Calculated properties

formula	space group	functional	average effective mass of holes [mₑ]
Mn2SnSeS3	Amm2	r2SCAN+rVV10, averaged at 300 K	0.63